B1 yttrium monotelluride, compare: structure by PBE against the same structure -> PBE energy above the lower-lying structure in the trial's report 38 meV per atom